When [GeF(H2O)2]+ in water (trigonal pyramidal, spin multiplicity 1) is calculated with B3LYP-D4/C-PCM with 12 explicit outer waters, the average Ge–F bond length is 1.853 Å, the ⟨r(Ge–OH2)⟩ is 2.011 Å, the number of solute–outer water hydrogen bonds with the solute as donor is 4 and the number of hydrogen bonds accepted from outer-sphere water molecules is 1.